DFT results

monoclinic Ca3CePu2N6 [C2/m] by r2SCAN shifted to the HSE06 gap → refractive index n for 589 nm light polarised at 37° to the c axis 3.06, index of refraction at 589 nm along a principal axis tilted 24° from a 2.80, refractive index n_b at 589 nm 3.76
(NH4)3Ta2(NH)3Cl7 [Cmcm] by r2SCAN+rVV10 shifted to the HSE06 gap → refractive index at 589 nm for light polarized along a 1.92, refractive index n_b at 589 nm 2.00, n (E ∥ c, λ = 589 nm) 2.05
orthorhombic C4H7N2O3PZn [P212121] by r2SCAN+rVV10 shifted to the HSE06 gap → refractive index at 589 nm for light polarized along a 1.69, refractive index n_b at 589 nm 1.74, n (E ∥ c, λ = 589 nm) 1.61
trigonal AgMgIrF6 [P-31c] by r2SCAN shifted to the HSE06 gap → n_o(589 nm) 1.63, n (E ∥ c, λ = 589 nm) 1.61
tetragonal GdSb2O4I [P4/mmm] by r2SCAN shifted to the HSE06 gap → n_o(589 nm) 3.05, n (E ∥ c, λ = 589 nm) 2.81
triclinic Li2SnSe3·7H2O [P-1] by r2SCAN+rVV10 shifted to the HSE06 gap → index of refraction at 589 nm along a principal axis tilted 42° from a 1.89, refractive index n for 589 nm light polarised at 40° to the c axis 2.01, principal refractive index at 589 nm (43° from b) 2.13
hexagonal YTa7O19 [P-6c2] by r2SCAN shifted to the HSE06 gap → n_o(589 nm) 2.18, n (E ∥ c, λ = 589 nm) 2.25
triclinic RbSb2S4 [P-1] by r2SCAN+rVV10 shifted to the HSE06 gap → index of refraction at 589 nm along a principal axis tilted 18° from a 2.79, refractive index n for 589 nm light polarised at 28° to the c axis 3.20, principal refractive index at 589 nm (20° from b) 3.24
Rb3HgMn2Br9 [P-3m1] by r2SCAN+U+rVV10 shifted to the HSE06 gap → n_o(589 nm) 2.15, n (E ∥ c, λ = 589 nm) 2.07
monoclinic Fr3RhCl6 [C2/m] by r2SCAN+rVV10 shifted to the HSE06 gap → index of refraction at 589 nm along a principal axis tilted 4° from a 1.82, refractive index n_b at 589 nm 1.82, index of refraction at 589 nm almost perpendicular to the ab-plane 1.83
triclinic C8H16CdCl4N6 [P-1] by r2SCAN+rVV10 shifted to the HSE06 gap → index of refraction at 589 nm along a principal axis tilted 35° from a 1.69, refractive index n for 589 nm light polarised at 41° to the c axis 1.75, principal refractive index at 589 nm (24° from b) 1.77
ZrGeO4 [I41/amd] by r2SCAN shifted to the HSE06 gap → n_o(589 nm) 1.95, n (E ∥ c, λ = 589 nm) 2.03
BeAl2Po4 [I-4] by r2SCAN+rVV10 shifted to the HSE06 gap → n_o(589 nm) 3.54, n (E ∥ c, λ = 589 nm) 3.55
tetragonal Y2IrO6 [P42/mnm] by r2SCAN shifted to the HSE06 gap → n_o(589 nm) 2.97, n (E ∥ c, λ = 589 nm) 2.80
monoclinic Ba2CrCl6 [P21/c] by r2SCAN+U+rVV10 shifted to the HSE06 gap → index of refraction at 589 nm along a principal axis tilted 11° from a 1.75, refractive index n_b at 589 nm 1.76, refractive index n for 589 nm light polarised at 44° to the c axis 1.78
trigonal Mg2In2Te5 [P-3m1] by r2SCAN+rVV10 shifted to the HSE06 gap → n_o(589 nm) 3.18, n (E ∥ c, λ = 589 nm) 3.96
monoclinic BiGaSnO5 [C2/c] by r2SCAN shifted to the HSE06 gap + spin-orbit coupling → refractive index n for 589 nm light polarised at 32° to the c axis 2.22, index of refraction at 589 nm along a principal axis tilted 56° from a 2.30, refractive index n_b at 589 nm 2.32
triclinic MnAlW2O8 [P-1] by r2SCAN+U shifted to the HSE06 gap → index of refraction at 589 nm along a principal axis tilted 36° from a 2.48, principal refractive index at 589 nm (33° from b) 2.65, refractive index n for 589 nm light polarised at 51° to the c axis 2.83
tetragonal Ba2ZrSe2S2 [I4/mmm] by r2SCAN+rVV10 shifted to the HSE06 gap → n_o(589 nm) 3.17, n (E ∥ c, λ = 589 nm) 3.20
orthorhombic BaHgSnS4 [Pnn2] by r2SCAN+rVV10 shifted to the HSE06 gap → refractive index at 589 nm for light polarized along a 2.42, refractive index n_b at 589 nm 2.38, n (E ∥ c, λ = 589 nm) 2.60
monoclinic TlSrTaS4 [P21/m] by r2SCAN+rVV10 shifted to the HSE06 gap → refractive index n_b at 589 nm 2.46, refractive index n for 589 nm light polarised at 10° to the c axis 2.47, refractive index at 589 nm nearly normal to the bc plane 2.48
monoclinic Zn2TiO4 [C2/m] by r2SCAN shifted to the HSE06 gap → refractive index at 589 nm for light polarized along a 2.13, refractive index n_b at 589 nm 2.21, refractive index along c* at a wavelength of 589 nm 2.22; vs experiment: Zn2TiO4 (Fd-3m): refractive index = 2.17 (at 589 nm)
rhombohedral RbSmSe2 [R-3m] by r2SCAN+rVV10 shifted to the HSE06 gap → n_o(589 nm) 2.47, n (E ∥ c, λ = 589 nm) 2.31
orthorhombic Rb2ZrAs2 [Ibam] by r2SCAN+rVV10 shifted to the HSE06 gap → refractive index at 589 nm for light polarized along a 2.64, refractive index n_b at 589 nm 2.66, n (E ∥ c, λ = 589 nm) 1.88
monoclinic C4H3N3O4 [P21/c] by r2SCAN+rVV10 shifted to the HSE06 gap → refractive index n_b at 589 nm 1.65, index of refraction at 589 nm along a principal axis tilted 9° from a 1.84, index of refraction at 589 nm almost perpendicular to the ab-plane 2.18
hexagonal SrP [P-62m] by r2SCAN+rVV10 shifted to the HSE06 gap → n_o(589 nm) 2.76, n (E ∥ c, λ = 589 nm) 3.69
rhombohedral Rb2Mg(SeO3)2 [R-3m] by r2SCAN shifted to the HSE06 gap → n_o(589 nm) 1.82, n (E ∥ c, λ = 589 nm) 1.67
Cs2ReI4Cl2 [C2/m] by r2SCAN+rVV10 shifted to the HSE06 gap → index of refraction at 589 nm along a principal axis tilted 4° from a 2.05, refractive index n for 589 nm light polarised at 51° to the c axis 2.40, principal refractive index at 589 nm (19° from b) 2.41
tetragonal RbLiCdSe2 [I-4m2] by r2SCAN+rVV10 shifted to the HSE06 gap → n_o(589 nm) 2.35, n (E ∥ c, λ = 589 nm) 2.36
monoclinic Sr3Ga10TiO20 [C2/m] by r2SCAN shifted to the HSE06 gap → index of refraction at 589 nm along a principal axis tilted 7° from a 1.82, refractive index n_b at 589 nm 1.84, index of refraction at 589 nm almost perpendicular to the ab-plane 1.88
monoclinic MnSbO2At [P21/m] by r2SCAN+rVV10 shifted to the HSE06 gap → refractive index n_b at 589 nm 2.49, index of refraction at 589 nm along a principal axis tilted 20° from a 2.61, refractive index n for 589 nm light polarised at 18° to the c axis 2.76
hexagonal Rb3V2Br9 [P63/mmc] by r2SCAN+U+rVV10 shifted to the HSE06 gap → n_o(589 nm) 1.98, n (E ∥ c, λ = 589 nm) 1.99